DFT (PBEsol) predicts that a (010)-oriented surface of Hf3ZrN4 [C2/m] (film 6.4 angstroms in thickness) has a surface energy of 3.04 J/m2.

PET-OMat-S (machine-learned potential) gives a (11-20)-oriented surface of In2GaSb3 [P3m1] (film 6.8 angstroms in thickness) a surface energy of 0.37 J/m2.

DFT (PBE) predicts that a (0001)-oriented surface of corundum vanadium(III) oxide (film 4.7 angstroms in thickness) (remark: doubtful: it includes the strain energy of another functional's geometry) has a surface energy of 1.65 J/m2.

PET-OMAD-S (machine-learned potential) gives a (11-20)-oriented surface of GaAlPAs [P3m1] (film 9.8 angstroms in thickness) a surface energy of 0.74 J/m2.

DFT (PBE) gives a (010)-oriented surface of CoNiSi [Pnma] (film 3.6 angstroms in thickness) (remark: doubtful: it includes the strain energy of another functional's geometry) a surface energy of 2.11 J/m2.

WC predicts that a (001)-oriented surface of rutile hafnia [P4_2/mnm] (film 9.6 angstroms in thickness) (remark: doubtful: it includes the strain energy of another functional's geometry) has a surface energy of 1.89 J/m2.

PET-OMAD-S (machine-learned potential) gives the (100) surface of PbCdTe2 [Pmn21] (6.8 Å film) a surface energy of 0.42 J/m2.

PET-MAD-S 1.6 (machine-learned potential) predicts that a (100)-oriented surface of tetragonal zirconium trialuminide (film 10.0 angstroms in thickness) has a surface energy of 1.75 J/m2.

DFT (PBE) predicts that the (0001) surface of Fe2Ni [P-3m1] (12.3 Å film) has a surface energy of 2.18 J/m2.

EAM (force field) gives the (110) surface of CoNi2Cu3 [Pmmm] (6.2 Å film) a surface energy of 1.64 J/m2.

DFT (PBE) gives a (110)-oriented surface of LiPdGa2 [Fm-3m] (film 4.4 angstroms in thickness) a surface energy of 0.73 J/m2.

PET-OMat-S (machine-learned potential) predicts that the (11-20) surface of Zr2AlC MAX phase [P63/mmc] (8.2 Å film) has a surface energy of 1.76 J/m2.

PBE+rVV10L gives a (11-20)-oriented surface of SiC3 [R3m] (film 4.2 angstroms in thickness) (remark: doubtful: it includes the strain energy of another functional's geometry) a surface energy of 1.95 J/m2.

DFT (PBE) predicts that a (110)-oriented surface of HfSnS4 [Imma] (film 5.2 angstroms in thickness) has a surface energy of 0.33 J/m2.

r2SCAN+rVV10 gives the (100) surface of Y3Ru [Pnma] (3.6 Å film) (remark: doubtful: it includes the strain energy of another functional's geometry) a surface energy of 1.17 J/m2.

DFT (PBEsol) gives the (100) surface of rutile VO2 [P42/mnm] (4.6 Å film) (remark: doubtful) a surface energy of 0.91 J/m2.

EAM (force field) predicts that a (010)-oriented surface of Pt3Au2Ag [Amm2] (film 6.9 angstroms in thickness) has a surface energy of 1.68 J/m2.

r2SCAN meta-GGA gives a (100)-oriented surface of Ba3LaAs2 [Immm] (film 7.0 angstroms in thickness) a surface energy of 0.46 J/m2.

WC gives a (0001)-oriented surface of CoIr2 [P-3m1] (film 12.7 angstroms in thickness) (remark: doubtful: it includes the strain energy of another functional's geometry) a surface energy of 2.17 J/m2.

DFT (PBEsol) gives a (100)-oriented surface of IrCo2Pt [I-4m2] (film 7.3 angstroms in thickness) a surface energy of 2.77 J/m2.

DFT-LDA predicts that a (010)-oriented surface of Cs3OCl [Pnma] (film 6.7 angstroms in thickness) (remark: doubtful: it includes the strain energy of another functional's geometry) has a surface energy of 0.35 J/m2.

DFT (PBEsol) gives a (110)-oriented surface of half-Heusler TiPtGe [F-43m] (film 10.5 angstroms in thickness) a surface energy of 2.16 J/m2.

DFT-LDA predicts that a (010)-oriented surface of ScAlN2 [Pmmn] (film 4.4 angstroms in thickness) (remark: doubtful: it includes the strain energy of another functional's geometry) has a surface energy of 1.35 J/m2.

DFT (PBEsol) predicts that a (11-20)-oriented surface of B2NP [R3m] (film 5.8 angstroms in thickness) (remark: doubtful: it includes the strain energy of another functional's geometry) has a surface energy of 0.21 J/m2.

rev-vdW-DF2 gives the (100) surface of theta-Al2O3 [C2/m] (5.8 Å film) (remark: doubtful: it includes the strain energy of another functional's geometry) a surface energy of 0.85 J/m2. In experiments on Al2O3 (phase not stated), the mean surface energy is 0.905 J/m² (polycrystal).

DFT (PBE) gives a (111)-oriented surface of TaAg3 [Pm-3m] (film 4.8 angstroms in thickness) a surface energy of 0.76 J/m2.

DFT-LDA predicts that the (100) surface of VTaO4 [Cmmm] (9.9 Å film) (remark: doubtful: it includes the strain energy of another functional's geometry) has a surface energy of 1.43 J/m2.

r2SCAN+rVV10 gives a (110)-oriented surface of FeCoMn2 [F-43m] (film 4.0 angstroms in thickness) a surface energy of 1.98 J/m2.

MACE-MPA-0 (machine-learned potential) gives a (110)-oriented surface of zinc-blende aluminum arsenide (film 4.0 angstroms in thickness) a surface energy of 0.63 J/m2.

DFT (PBEsol) predicts that the (110) surface of zinc-blende CdS [F-43m] (18.6 Å film) has a surface energy of 0.43 J/m2.

r2SCAN meta-GGA gives a (110)-oriented surface of B2 ruthenium aluminide (film 8.4 angstroms in thickness) (remark: doubtful: it includes the strain energy of another functional's geometry) a surface energy of 2.40 J/m2.

DFT (PBEsol) predicts that the (11-20) surface of RhCo [P-6m2] (5.2 Å film) has a surface energy of 2.76 J/m2.